Simulation summary

r²SCAN molecular dynamics gives the recoil ejection of H from the surface of HF-treated Si(111) (starting termination of one H per top Si, uptake of 3.5 HF per nm²) (single recoil event of 4.511 eV, outermost H knocked outward at 0° to the surface normal, 1 H-Si bond to the substrate, 1.15 nm² supercell at 0 K) a H restoring force (t = 1.87 fs) of 2.20 eV/Å, a H restoring force (t = 4.01 fs) of 2.77 eV/Å, a H restoring force (t = 6.72 fs) of 1.88 eV/Å, a H restoring force (t = 10.25 fs) of 0.89 eV/Å and a H restoring force (t = 16.19 fs) of 0.35 eV/Å.